{"formula": "gaseous WF2Cl", "case": "name: chlorodifluorotungsten", "xc": "binary-encounter-Bethe (BEB) theory on Hartree-Fock orbitals with an ωB97M-V threshold", "remark": "not checked against measurements; Hartree-Fock's electronic state may differ from DFT's", "total electron-impact ionization cross section Q_ion(10 eV) [Å²]": 0.0819, "total electron-impact ionization cross section Q_ion(12 eV) [Å²]": 0.283, "total electron-impact ionization cross section Q_ion(15 eV) [Å²]": 0.926, "total electron-impact ionization cross section Q_ion(20 eV) [Å²]": 2.62, "total electron-impact ionization cross section Q_ion(30 eV) [Å²]": 5.47, "total electron-impact ionization cross section Q_ion(50 eV) [Å²]": 8.03}
{"formula": "gaseous mmp", "case": "name: 1-methoxy-2-methyl-2-propoxyl radical", "xc": "binary-encounter-Bethe (BEB) theory on Hartree-Fock orbitals with an ωB97M-V threshold", "remark": "not checked against measurements", "total electron-impact ionization cross section Q_ion(10 eV) [Å²]": 0.0904, "total electron-impact ionization cross section Q_ion(12 eV) [Å²]": 0.327, "total electron-impact ionization cross section Q_ion(15 eV) [Å²]": 1.11, "total electron-impact ionization cross section Q_ion(20 eV) [Å²]": 3.97, "total electron-impact ionization cross section Q_ion(30 eV) [Å²]": 8.98, "total electron-impact ionization cross section Q_ion(50 eV) [Å²]": 13.7}
{"formula": "gaseous Si(CH2Ph)F3", "case": "name: (benzyl)trifluorosilane", "xc": "binary-encounter-Bethe (BEB) theory on Hartree-Fock orbitals with an ωB97M-V threshold", "remark": "not checked against measurements", "total electron-impact ionization cross section Q_ion(10 eV) [Å²]": 0.262, "total electron-impact ionization cross section Q_ion(12 eV) [Å²]": 0.960, "total electron-impact ionization cross section Q_ion(15 eV) [Å²]": 2.14, "total electron-impact ionization cross section Q_ion(20 eV) [Å²]": 5.17, "total electron-impact ionization cross section Q_ion(30 eV) [Å²]": 11.1, "total electron-impact ionization cross section Q_ion(50 eV) [Å²]": 16.8}
{"formula": "gaseous MoCl(CO)", "case": "name: carbonylchloromolybdenum", "xc": "binary-encounter-Bethe (BEB) theory on Hartree-Fock orbitals with an ωB97M-V threshold", "remark": "not checked against measurements; Hartree-Fock's electronic state may differ from DFT's", "total electron-impact ionization cross section Q_ion(10 eV) [Å²]": 0.203, "total electron-impact ionization cross section Q_ion(12 eV) [Å²]": 0.782, "total electron-impact ionization cross section Q_ion(15 eV) [Å²]": 2.39, "total electron-impact ionization cross section Q_ion(20 eV) [Å²]": 4.72, "total electron-impact ionization cross section Q_ion(30 eV) [Å²]": 7.91, "total electron-impact ionization cross section Q_ion(50 eV) [Å²]": 10.4}